First-principles data

- 2×1 reconstruction of the Si0.5Ge0.5 (100) surface terminated with one hydrogen per dimerized atom, reaction MoOCl4 → MoCl4* + O*, 1.22 nm² surface unit cell: r2SCAN+rVV10 (remark: this method missed its lab check on barriers; a higher saddle may lie on the way; an electron probably moves on adsorption; one random arrangement of the alloy; other bonds change too) activation energy from the adsorbed state 0.90 eV
- (110) face of tungsten with a half monolayer of atomic oxygen adsorbed in threefold hollow positions (2×1 periodicity), HfCl4 adsorbed on a full inhibitor layer of (dimethylamino)trimethylsilane (bound by SiMe3(NMe2) → SiC3H9* + C2H6N*; 1.2 per nm²), less one molecule per cell,, 1.70 nm² surface unit cell: transition-state theory on rev-vdW-DF2//r2SCAN+rVV10 (remark: not checked against measurements; with estimated vibrations) E_a(molecular desorption, 250 °C) in the Arrhenius rate law 1.73 eV, decadic logarithm of the molecular desorption rate constant in s⁻¹ at 150 °C -3.3, decadic logarithm of the molecular desorption rate constant in s⁻¹ at 250 °C 0.6, decadic logarithm of the molecular desorption rate constant in s⁻¹ at 350 °C 3.3
- hydroxylated (0001) face of hexagonal La2O3 at an areal OH density of 10.0 nm⁻², reaction Ru(tmm)(CO)3 → RuC7H6O3* (in which the surface's O-H bond parts; Ru(tmm)(CO)3 = tricarbonyl(trimethylenemethane)ruthenium) at a full inhibitor layer of aniline (bound by aniline + OH* → C6H6N* + H2O; 3.3 per nm²), less one molecule per cell,, 1.20 nm² surface unit cell: HSE06-D3(BJ)//r2SCAN+rVV10 (remark: not checked against measurements; other bonds change too; the slab has a lower form; the surface has many forms, and lower ones may exist) ΔE_r for forming the adsorbed products from the non-interacting reactants -0.85 eV
- amorphous Al2O3 with 7.2 OH per nm², carrying the product of O-H* + CoCp2 → O-Co(C5H5)* + CpH, H2 adsorbed, 1.11 nm² cell, gas at 10 Pa: transition-state theory on ωB97M-V//r2SCAN+rVV10 (remark: not checked against measurements; includes a rearrangement of the surface; its electronic state is in doubt; one patch of a glass that a learned potential made; the precursor's own reaction is doubtful; the slab has a lower form) log10 of the fractional coverage of physisorbed or chemisorbed intact molecules in equilibrium with the gas at 250 °C, not counting reactions -11.5
- Ru(0001) with O adatoms occupying 25% of the hcp hollow sites in a (2×2) array, reaction MoCl5 → MoCl4* + Cl*, 1.01 nm² surface unit cell: optB88-vdW//r2SCAN+rVV10 (remark: not checked against measurements) ΔE, separated reactants → adsorbed products, annealed surface -3.94 eV
- amorphous SiO2 with 4.1 OH per 100 Å² of surface, reaction CCTBA → Co2(CO)5(C6H10)* + CO (CCTBA = dicobalt hexacarbonyl tert-butylacetylene), 10 Pa gas pressure, 1.45 nm² cell: transition-state theory on r2SCAN+rVV10 (remark: this method missed its lab check on sticking probabilities; an approximate top, which may be no true saddle; an unconfirmed saddle; one patch of a glass that a learned potential made; the saddle may be that of another motion; the slab has a lower form; with estimated vibrations) log10 of the net rate per site in s⁻¹ at 150 °C, ignoring competing reactions -9.4, log10 of the net rate per site in s⁻¹ at 250 °C, ignoring competing reactions -7.8, log10 of the net rate per site in s⁻¹ at 350 °C, ignoring competing reactions -6.6, log10 of the net rate per site in s⁻¹ at 450 °C, ignoring competing reactions -5.7
- bare Mo(110), reaction MoCp2H2 → C10H11Mo* + H* (by C-H scission; MoCp2H2 = bis(cyclopentadienyl)dihydridomolybdenum) at a full inhibitor layer of bis(dimethylamino)dimethylsilane (bound by SiMe2(NMe2)2 → SiC6H17N2* + ½ H2; 2.0 per nm²), 1.54 nm² cell, gas at 10 Pa: transition-state theory on r2SCAN+rVV10 (remark: not checked against measurements; from a constrained structure, not a true saddle; the inhibitors move aside, over an unknown barrier; the top may be a constrained point on the way into the layer; with estimated vibrations) base-10 logarithm of the unimolecular rate constant from the adsorbed state in s⁻¹ at 250 °C -0.2
- clean Cu(111) surface, reaction HfCl4 → HfCl3* + Cl* at a full inhibitor layer of thiophene (bound by thiophene → C4H3S* + ½ H2; 4.7 per nm²), 1.48 nm² surface unit cell: rev-vdW-DF2//r2SCAN+rVV10 (remark: not checked against measurements; the inhibitors move aside, over an unknown barrier) transition-state energy relative to the separated reactants 0.93 eV, activation energy from the adsorbed state 1.27 eV, shift of the transition-state energy by the inhibitor, inhibited less uninhibited surface, each at its best site 1.57 eV, ΔE_r for forming the adsorbed products from the non-interacting reactants 0.89 eV
- model native oxide of W: a-WO3, 4.1 OH nm⁻², reaction Ru(EtCp)(dmpd) → C14H19Ru* + H* (by C-H scission; Ru(EtCp)(dmpd) = (2,4-dimethylpentadienyl)(ethylcyclopentadienyl)ruthenium), 1.46 nm² surface unit cell: optB88-vdW//r2SCAN+rVV10 (remark: r2SCAN+rVV10 missed its lab check on barriers; from a constrained structure, not a true saddle; one patch of a glass that a learned potential made) activation energy from the adsorbed state 2.07 eV, transition-state energy relative to the separated reactants 0.87 eV
- TiN (100), bare, full inhibitor layer of 1-hexene (bound by BuCHCH2 → C6H11* + ½ H2), supercell area 1.78 nm², surface density 3.4 molecules per nm²: optB88-vdW//r2SCAN+rVV10 (remark: r2SCAN+rVV10 missed its lab check on layers' densities and losses; its electronic state is in doubt; the full layer is unfavourable at 200 °C and 100 Pa; this layer may not form) mean energy of reaction per molecule -0.62 eV
- amorphous HfO2 with 6.7 OH per nm², reaction Hf(NMe2)4 → HfC8H24N4(H)* (in which the surface's O-H bond parts, with what it took from the surface in brackets; Hf(NMe2)4 = tetrakis(dimethylamido)hafnium) at a full inhibitor layer of p-toluidine (bound by toluidine + OH* → C7H8N* + H2O; 4.2 per nm²), less one molecule per cell,, 1.19 nm² cell, gas at 10 Pa: transition-state theory on HSE06-D3(BJ)//r2SCAN+rVV10 (remark: not checked against measurements; one patch of a glass that a learned potential made; with estimated vibrations) Arrhenius E_a of the reaction from the adsorbed state at 250 °C 0.69 eV, base-10 logarithm of the unimolecular rate constant from the adsorbed state in s⁻¹ at 250 °C 2.4, base-10 logarithm of the reverse rate coefficient in s⁻¹ at 250 °C 10.4, log10(forward TOF / s⁻¹) at 250 °C, without the back reaction -4.9
- model of the native oxide film on cobalt, wurtzite CoO(0001) with bridging OH at a surface density of 5.7 nm⁻², reaction [C4H9S]* + MoCl5 → Cl* + [C4H9S]MoCl4 at a full inhibitor layer of butanethiol (bound by BuSH + OH* → C4H9S* + H2O; 5.7 per nm²), 10 Pa gas pressure, 1.40 nm² cell: transition-state theory on HSE06-D3(BJ)//r2SCAN+rVV10 (remark: not checked against measurements; from a constrained structure, not a true saddle; its electronic state is in doubt; the top may be a constrained point on the way into the layer; with estimated vibrations) base-10 logarithm of the unimolecular rate constant from the adsorbed state in s⁻¹ at 400 °C -4.5, log10 γ (γ = reaction probability per collision) at 400 °C -19.8
- 2×1-reconstructed Ge(100) with both atoms of each dimer terminated by one H apiece, reaction aniline → NHPh* + H* (by N-H scission), 1.28 nm² surface unit cell: rev-vdW-DF2//r2SCAN+rVV10 (remark: not checked against measurements) ΔE, separated reactants → adsorbed products, annealed surface 0.09 eV
- amorphous MoO3 with 4.1 OH per nm² (a model of molybdenum's native oxide), reaction O-H* + RuCp2 → O-Ru(C5H5)* + CpH (RuCp2 = bis(cyclopentadienyl)ruthenium), 1.46 nm² cell: r2SCAN+rVV10 (remark: not checked against measurements; one patch of a glass that a learned potential made) reaction energy including product desorption, relative to the separated reactants 0.47 eV
- model ruthenium native oxide, disordered RuO2 on Ru(0001), OH density 3.8 per nm², reaction O-H* + HfCp(OMe)3 → O-Hf(OMe)3* + CpH (HfCp(OMe)3 = (cyclopentadienyl)trimethoxohafnium), 1.57 nm² surface unit cell: r2SCAN+rVV10 (remark: not checked against measurements; one patch of a glass that a learned potential made; other bonds change too) reaction energy including product desorption, relative to the separated reactants -0.32 eV, energy of desorption of the volatile product 0.87 eV